Simulation summary

3C-SiC (space group F-43m), V_C–V_C center, 3C polytype, charge +1, spin 1/2, about Cs symmetry, nucleus: C with 4 Si at 1.87 to 1.90 Å, 1.87 Å from the atom with the most spin, mean of 2 alike, the higher in isotropic coupling's size of 2 such by DFT-HSE06 => smallest-magnitude principal value of the ¹³C hyperfine tensor 20.9 MHz, ¹³C hyperfine tensor eigenvalue with the second-largest absolute value 21.2 MHz, ¹³C hyperfine tensor eigenvalue with the largest absolute value 38.2 MHz, core contribution to A_iso(¹³C) -5.62 MHz
c-Si, C_i–B_Si center, charge 0, spin 1/2, about C2v symmetry, nucleus: C with 1 B at 1.47 Å and 2 Si at 1.87 Å, part of the defect and with the most spin by DFT-HSE06 => smallest-magnitude principal value of the ¹³C hyperfine tensor 7.93 MHz, ¹³C hyperfine tensor eigenvalue with the second-largest absolute value 8.97 MHz, ¹³C hyperfine tensor eigenvalue with the largest absolute value 159 MHz, core contribution to A_iso(¹³C) -59.5 MHz